| formula | symmetry | case | theory | remark | result |
|---|---|---|---|---|---|
| AlN | P63mc | wurtzite structure, under a constant hydrostatic pressure of 8 GPa, in tension along [0001], other stresses relaxed, stress and strain counted from the hydrostatic state | r²SCAN | - | ε_trans along [21̄1̄0] at ε_axial = +1% -0.2 %; ε_trans along [21̄1̄0] at ε_axial = +2.5% -0.5 %; ε_trans along [21̄1̄0] at ε_axial = +5% -0.9 %; ε_trans along [21̄1̄0] at ε_axial = +7.5% -1.2 %; ε_trans along [21̄1̄0] at ε_axial = +10% -1.5 %; ε_trans along [21̄1̄0] at ε_axial = +12.5% -1.6 % |
| outward diffusion of H at the Ru/Si-terminated CsCl-type RuSi(110) surface | - | 1.4 H atoms/nm², from its most stable site 2.15 to 4.3 Å deep to that up to 2.15 Å deep | BEEF-vdW on rescaled rev-vdW-DF2 geometries | not checked against measurements | ZPE-uncorrected overall barrier 0.17 eV |